Calculated properties

PBE run on ordered Ge0.375Si0.625 (space group R3m) finished: lattice constant a = 3.945 Å, unit-cell edge length c = 38.61 Å
r2SCAN run on ordered Mg0.5Zn0.5O (space group P3m1), Cl_O (site 1 of 6), x_Cl = 16.7% finished: lattice constant a = 3.315 Å, unit-cell edge length c = 16.77 Å, average distance from the impurity site to the 4 nearest atoms = 2.618 Å, lattice volume change on a per-atom basis = 12.47 %
PBEsol run on GeSiO4 (space group C2), Bi substituting for Ge, 1 in 6 finished: lattice constant a = 9.017 Å, cell length b = 5.114 Å, unit-cell edge length c = 8.573 Å, average distance from the impurity site to the 4 nearest atoms = 2.108 Å, lattice volume change on a per-atom basis = 4.387 %
r2SCAN run on SrBiS2F, sheet finished: lattice constant a = 4.034 Å, thickness between the outermost atoms = 10.88 Å
PBE run on ZrO2, (010) film, about 8 Å thick finished: lattice constant a = 5.175 Å, cell length b = 5.361 Å, ⟨dNN⟩ = 2.029 Å, thickness between the outermost atoms = 6.868 Å
r2SCAN+D3(BJ) run on Bi2Cl8Hg3S2 (space group C2/m), Pb_Bi, x_Pb = 16.7% finished: lattice constant a = 13.03 Å, cell length b = 7.425 Å, unit-cell edge length c = 9.294 Å, average distance from the impurity site to the 7 nearest atoms = 2.827 Å, lattice volume change on a per-atom basis = -0.049 %
PBE run on Heusler Ag2LiSn, Cd_Ag, 1 out of 16 finished: lattice constant a = 6.707 Å, average distance from the impurity site to the 8 nearest atoms = 2.965 Å, lattice volume change on a per-atom basis = 1.010 %
r2SCAN run on B2PN (space group P-4m2), O substituting for P, 1 in 8 finished: lattice constant a = 2.834 Å, unit-cell edge length c = 4.249 Å, average distance from the impurity site to the 4 nearest atoms = 1.926 Å, lattice volume change on a per-atom basis = -2.022 %
PBEsol run on LiMnAs (space group P4/nmm), Cu substituting for Li, 1 in 8 finished: lattice constant a = 4.049 Å, unit-cell edge length c = 5.975 Å, average distance from the impurity site to the 10 nearest atoms = 2.741 Å, lattice volume change on a per-atom basis = -1.703 %
PBE+D3(BJ) run on BrIn2P (space group Pmn21) finished: lattice constant a = 3.843 Å, cell length b = 11.09 Å, unit-cell edge length c = 5.472 Å, ρ = 4.848 g/cm³, ⟨dNN⟩ = 2.661 Å, average interlayer distance d = 11.09 Å
PBEsol run on ordered RuGe0.25Si0.75 (space group R3) finished: lattice constant a = 6.658 Å, unit-cell edge length c = 8.254 Å
PBEsol run on Ta3VZr4C4N4 (space group P3m1) finished: lattice constant a = 6.080 Å, unit-cell edge length c = 5.724 Å
PBEsol run on ordered Sc0.25Ga0.25Al0.5N (space group Pm), C_N (next to 3 Al and 1 Sc), 1-in-16 substitution, +3% biaxial epitaxial strain on (010), i.e. {11-20} referred to the hexagonal parent cell finished: lattice constant a = 5.293 Å, cell length b = 3.181 Å, unit-cell edge length c = 5.767 Å, average distance from the impurity site to the 4 nearest atoms = 2.076 Å, lattice volume change on a per-atom basis = 0.715 %
r2SCAN run on HfN3NbZr (space group P3m1) finished: lattice constant a = 3.194 Å, unit-cell edge length c = 7.781 Å, ρ = 9.773 g/cm³, ⟨dNN⟩ = 2.232 Å, minimum interatomic distance = 2.217 Å
r2SCAN run on Bi3Sn3Th2 (space group R-3m), Sb_Sn, 1 out of 12 finished: lattice constant a = 6.873 Å, unit-cell edge length c = 16.85 Å, average distance from the impurity site to the 12 nearest atoms = 3.442 Å, lattice volume change on a per-atom basis = 0.198 %
PBE run on ZrVH4 (space group R-3m) finished: lattice constant a = 3.199 Å, unit-cell edge length c = 15.97 Å, ρ = 5.146 g/cm³, ⟨dNN⟩ = 1.892 Å, average nearest-neighbor distance around Zr (CN = 8) = 2.049 Å